Simulation summary

Task: estimate the DFT-r2SCAN result for CoSSeTi3Zr3 (space group P-6, hexagonal).
Answer: computed band gap 0.00 eV

Q: What does DFT-PBEsol give for Ga4MnRu5 (space group P4/mmm, tetragonal)?
A: The computed band gap is 0.00 eV.

Q: What does HISS give for a (010)-oriented film of Co6HfZn5 (about 12 Å thick ({110} on the underlying cubic axes), with Hg for the outermost Zn)?
A: The computed band gap is 0.00 eV.

Task: estimate the DFT-HSE06 result for a (100)-oriented CoPt2 surface (space group I4/mmm, tetragonal) (4.0 Å film).
Answer: computed band gap 0.00 eV

Q: What does DFT-HSE06 give for Ag2Pt3 (space group R-3m, rhombohedral)?
A: The computed band gap is 0.00 eV.

Q: What does DFT-r2SCAN give for Au5Ir (space group P-1, triclinic)?
A: The computed band gap is 0.00 eV.

Q: What does DFT-HSE06 give for ordered MnSi0.75Ge0.25 (space group R3, rhombohedral)?
A: The computed band gap is 0.00 eV.

Q: What does DFT-HSE06 give for the (001) surface of TaPd3 (space group Pmmn) (4.8 Å film)?
A: The computed band gap is 0.00 eV.

Task: estimate the WC result for the (110) surface of Rb2PdCl3I (space group Amm2) (4.1 Å film).
Answer: computed band gap 1.77 eV

Task: estimate the DFT-HSE06 result for Bi2Hf (space group P4/nmm, tetragonal).
Answer: computed band gap 0.00 eV

Task: estimate the TPSS result for GaSe2 (space group P-1, triclinic).
Answer: computed band gap 0.56 eV

Q: What does DFT-HSE06 give for AgTl2CrCl6 (space group C2/m)?
A: The computed band gap is 2.67 eV.

Q: What does SOGGA11 give for Sr4Nb3SbO14 (space group Cm)?
A: The computed band gap is 2.57 eV.

Task: estimate the DFT-r2SCAN result for a (110)-oriented CN2NbZr2 surface (space group I4/mmm, tetragonal) (9.0 Å film).
Answer: computed band gap 0.00 eV

Q: What does DFT-PBEsol give for Pb4S2Se3Sn2Te (space group Cm, monoclinic) (remark: doubtful: the gap is so narrow that the bands may be crossed or inverted)?
A: The computed band gap is 0.04 eV.

Task: estimate the DFT-r2SCAN result for the (001) surface of AlP (space group P42/mnm) (11.7 Å film).
Answer: computed band gap 2.18 eV
As measured, bulk AlP (phase not stated) has a band gap of 2.45 eV (approximate).